Simulation summary

The Pd_Ir defect in Cu3Au-type VIr₃ (1 in 24) was studied in TM, where its mean density of states in a window of roughly ±0.4 eV centred on EF equals 0.644 states/eV per atom.